DFT results

clean Si(100)-p(2×2) with buckled dimers, surface Si atom (bonded to 3 Si, and to Cl of the adsorbate; 0.3 Å below the adsorbate-free surface's top heavy atom) beside reacted SiMeCl3 (split into CH3Cl2Si (on Si) and Cl (on Si)), surface coverage 0.85 nm⁻²
functional: HSE06 ΔSCF on r2SCAN+rVV10 geometries
remark: its lab check passed, but had no case like this; other products may be lower
core-level Si 2p3/2 binding energy (from the vacuum level of the adsorbate-free surface, calibrated to one measured line): 105.18 eV
core-level Si 2p3/2 binding-energy shift (relative to the substrate's own line): 0.89 eV

bare monoclinic-phase ZrO$_2$ (-111) substrate, Si atom (in Cl3Si; bonded to 3 Cl, and to O of the surface) of reacted SiCl4 (split into Cl3Si (on O and Zr) and Cl (on Zr)), surface coverage 0.75 nm⁻²
functional: r2SCAN ΔSCF on r2SCAN+rVV10 geometries
remark: its lab check passed, but had no case like this; other products may be lower
core-level Si 2p3/2 binding energy (from the vacuum level of the adsorbate-free surface, calibrated to one measured line): 108.79 eV

amorphous SiO2 with 4.1 OH per nm², Si atom (in H3OSi; bonded to 2 H and O, and to O of the surface) of the adsorbed product of the step O-SiH2I* + H2O → O-SiH2(OH)* + HI (earlier: SiH2I2 binds at O-H and loses I as HI), coverage 0.69 per nm²
functional: PBEsol ΔSCF on r2SCAN+rVV10 geometries
remark: its lab check passed, but had no case like this; one small patch, and a learned potential made the glass; the surface is metastable, as it has a lower form; the product may have lower forms
core-level Si 2p3/2 binding energy (from the vacuum level of the adsorbate-free surface, calibrated to one measured line): 107.76 eV
core-level Si 2p3/2 binding-energy shift (relative to the substrate's own line): -0.83 eV

bare CoSi2(111), ending in a Si-Co-Si trilayer, surface Si atom (bonded to 3 Co and 2 Si, and to Co of the adsorbate; 0.1 Å below the adsorbate-free surface's top heavy atom) beside intact adsorbed Co(CO)3(NO), coverage 0.91 per nm²
functional: RPBE ΔSCF on r2SCAN+rVV10 geometries
remark: its lab check passed, but had no case like this; at best metastable, as a reacted form is lower
core-level Si 2p3/2 binding energy (from the Fermi level, calibrated to one measured line): 99.06 eV
core-level Si 2p3/2 binding-energy shift (relative to the substrate's own line): -0.44 eV

amorphous Si$_3$N$_4$ bearing 4.3 NH$_2$ groups and 4.3 NH groups per square nanometer, surface Si atom (bonded to 4 N; 3.6 Å below the adsorbate-free surface's top heavy atom) beside intact adsorbed Ti(NMe2)4, surface coverage 0.86 nm⁻²
functional: HSE06 ΔSCF on r2SCAN+rVV10 geometries
remark: its lab check passed, but had no case like this; one small patch, and a learned potential made the glass; the surface is metastable, as it has a lower form; partly dissociated, with a bond stretched by over 18%; a bond of the surface opens
core-level Si 2p3/2 binding energy (from the vacuum level of the adsorbate-free surface, calibrated to one measured line): 105.39 eV
core-level Si 2p3/2 binding-energy shift (relative to the substrate's own line): 0.12 eV

bare C54-TiSi2(001), surface Si atom (bonded to Si and 4 Ti, and to Ta of the adsorbate; level with the adsorbate-free surface's top heavy atom; one of 2 alike) beside reacted Ta(NtBu)(NEt2)3 (split into C12H29N3Ta (on Si and Ti) and C4H10N (on Si and Ti)), coverage 0.64 per nm²
functional: PBEsol ΔSCF on r2SCAN+rVV10 geometries
remark: its lab check passed, but had no case like this; the thin slab distorts; the surface is metastable, as it has a lower form; other products may be lower
core-level Si 2p3/2 binding energy (from the Fermi level, calibrated to one measured line): 98.82 eV
core-level Si 2p3/2 binding-energy shift (relative to the substrate's own line): -0.34 eV

clean NiSi(010) (Pnma setting, b the shortest axis), surface Si atom (bonded to 4 Ni and Si, and to Cl of the adsorbate; 0.1 Å below the adsorbate-free surface's top heavy atom) beside intact adsorbed SiCl4, surface coverage 0.89 nm⁻²
functional: r2SCAN ΔSCF on r2SCAN+rVV10 geometries
remark: its lab check passed, but had no case like this; the thin slab distorts; the surface is metastable, as it has a lower form; at best metastable, as a reacted form is lower
core-level Si 2p3/2 binding energy (from the Fermi level, calibrated to one measured line): 99.93 eV
core-level Si 2p3/2 binding-energy shift (relative to the substrate's own line): 0.36 eV
initial-state part of the Si 2p3/2 shift (relative to the substrate's own line): 0.34 eV
final-state (screening) part of the Si 2p3/2 shift (relative to the substrate's own line): 0.02 eV

Si$_{0.5}$Ge$_{0.5}$(100)-(2×1):H with one H per dimer atom, surface Si atom (bonded to Si and 2 Ge, and to Zr of the adsorbate; 0.1 Å above the adsorbate-free surface's top heavy atom) beside the adsorbed product of the step Si-H* + Zr(NMe2)4 → Si-Zr(NMe2)3* + HNMe2, surface coverage 0.82 nm⁻²
functional: HSE06 ΔSCF on r2SCAN+rVV10 geometries
remark: its lab check passed, but had no case like this; one random arrangement of the alloy; the product may have lower forms
core-level Si 2p3/2 binding energy (from the vacuum level of the adsorbate-free surface, calibrated to one measured line): 103.62 eV
core-level Si 2p3/2 binding-energy shift (relative to the substrate's own line): -0.38 eV

gaseous hexachlorodisilane (Si2Cl6), Si atom (bonded to 3 Cl and Si; one of 2 alike), gas phase, single molecule
functional: HSE06 ΔSCF on r2SCAN+rVV10 geometries
core-level Si 2p3/2 binding energy (from the vacuum level, calibrated to one measured line): 109.30 eV
core-level Si 2p3/2 binding-energy shift (relative to Si bonded to 4 H in gaseous SiH4): 2.20 eV

adsorbate-free W(110), Si atom (bonded to N and 3 C) of intact adsorbed SiMe3(NMe2), surface coverage 0.88 nm⁻²
functional: PBEsol ΔSCF on r2SCAN+rVV10 geometries
remark: its lab check passed, but had no case like this
core-level Si 2p3/2 binding energy (from the Fermi level, calibrated to one measured line): 101.22 eV

gaseous neopentasilane (Si5H12), Si atom (bonded to 4 Si), gas phase, single molecule
functional: HSE06 ΔSCF on r2SCAN+rVV10 geometries
core-level Si 2p3/2 binding energy (from the vacuum level, calibrated to one measured line): 105.59 eV
core-level Si 2p3/2 binding-energy shift (relative to Si bonded to 4 H in gaseous SiH4): -1.51 eV

clean RuAl(110), Si atom (bonded to 3 H and N) of intact adsorbed SiH3(NEt2), surface coverage 1.00 nm⁻²
functional: RPBE ΔSCF on r2SCAN+rVV10 geometries
remark: its lab check passed, but had no case like this; at best metastable, as a reacted form is lower; the hole is probably overscreened in this small cell; a charge-transfer final state, so the main line may lie higher
core-level Si 2p3/2 binding energy (from the Fermi level, calibrated to one measured line): 101.34 eV

Ru(0001)-p(2×2)-O (θ = 1/4, hcp sites), Si atom (bonded to 3 C and Cl) of intact adsorbed SiMe3Cl, surface coverage 0.99 nm⁻²
functional: RPBE ΔSCF on r2SCAN+rVV10 geometries
remark: its lab check passed, but had no case like this; at best metastable, as a reacted form is lower
core-level Si 2p3/2 binding energy (from the Fermi level, calibrated to one measured line): 101.16 eV